First-principles data

Formula & Space group & System & Theory & Remark & Result \\
\hline
NbW$_{4}$Mo$_{5}$ & P4/mmm & (101) surface plane, 9.3 Å film & HSE06 & - & density of states within about 0.2 eV of the Fermi level 0.628 states/eV per atom \\
CsNa$_{2}$H$_{3}$ & Immm & Ca substitutional on Na, 1 in 18 & DD-RSH-CAM & - & calculated widest gap near the Fermi level 3.884 eV; calculated gap between filled and empty levels 1.066 eV; net spin moment of the cell 1 μB; largest spin moment on one atom 0.062 μB \\
MgMnBi$_{2}$S$_{4}$Br$_{2}$ & C2/m & (010) surface plane, 7.8 Å film & r2SCAN+rVV10 & not the ground state & net magnetic moment 0.50 μB/atom \\
WSTe & P6$_{3}$mc & 2D form, 1 layer & r2SCAN & doubtful & electron affinity 3.01 eV \\
γ2-Mn5Al8 & R3m & Sb substituting for Al (next to 7 Al and 5 Mn), 1 in 16 & PBEsol & doubtful: the cells may be in different spin or electronic states, so their differences needn't come from the stated change & spin polarisation near the Fermi level -6.47 %; net spin moment of the cell 1.719 μB; largest spin moment on one atom 1.065 μB \\
Nb2IrCo3 & P63/mmc & (10-10) surface, 4.1 Å film & HSE12s & - & calculated band gap 0.00 eV \\
Hf$_{4}$NbN$_{4}$ & I4/m & - & r2SCAN & - & density of states within about 0.4 eV of the Fermi level 0.307 states/eV per atom \\
NbFeB4 & P6/mmm & Ru substituting for Fe, 1 in 4 & AM05 & - & density of states within about 0.4 eV of the Fermi level 0.366 states/eV per atom \\